Calculated properties

* Pd5Ge2Si3 [C2/m]: PBEsol average volume per atom 15 Å^3/atom
* RhCo [P3m1]: MACE-MPA-0 (machine-learned potential) average volume per atom 13 Å^3/atom
* BaCaZr2O6 [I-42m]: MACE-MPA-0 (machine-learned potential) average volume per atom 14 Å^3/atom
* ZnSiN2 [R-3m], -2% biaxial strain in the (0001) plane: PBE average volume per atom 9 Å^3/atom